First-principles data

I2SSb2Se in Pmn2_1, #31, Si-for-Sb substitution (3-fold site), sublattice concentration 1/8 | PBE+D3(BJ) | cell spin magnetic moment: 1 μB | maximum site-projected spin moment: 0.222 μB
half-Heusler CoSbZr, Si-for-Sb substitution, sublattice concentration 1/8 | PBEsol (remark: doubtful) | cell spin magnetic moment: 0.180 μB | maximum site-projected spin moment: 0.020 μB
SSeW in P-6m2, #187, N-for-Se substitution, sublattice concentration 1/8 | PBEsol (remark: doubtful) | cell spin magnetic moment: 0.111 μB | maximum site-projected spin moment: 0.025 μB
CLi2N2 in I4/mmm, #139, Si-for-N substitution, sublattice concentration 1/18 | PBE | cell spin magnetic moment: 1 μB | maximum site-projected spin moment: 0.080 μB
GaSb, Cd-for-Ga substitution, doped with 25% cadmium | r2SCAN (remark: doubtful) | cell spin magnetic moment: 0.432 μB | maximum site-projected spin moment: 0.047 μB
Co3GeRuSi3 in R3, #146, Pd-for-Ru substitution, sublattice concentration 1/4 | r2SCAN | cell spin magnetic moment: 5.695 μB | maximum site-projected spin moment: 0.798 μB
S7SeZn8 in P3m1, #156, Li-for-Zn substitution (site 4 of 8), doped with 12.5% lithium | PBEsol+D3(BJ) (remark: doubtful) | cell spin magnetic moment: 0.126 μB | maximum site-projected spin moment: 0.110 μB
half-Heusler RuSbTa, W-for-Ta substitution, sublattice concentration 1/8 | PBEsol (remark: doubtful: the moment doesn't fit the electron count, so bands are partly filled on this k-mesh) | cell spin magnetic moment: 0.777 μB | maximum site-projected spin moment: 0.345 μB